MACE-MPA-0 (machine-learned potential) gives LaSbRu2O6 (space group R3, no. 146) a lowest optical phonon at the zone centre (negative if imaginary) of 87.97 cm⁻¹.

r²SCAN+D3(BJ) gives ScB7P8 (space group Pmm2, no. 25) a volume of 15.7 Å³ per atom.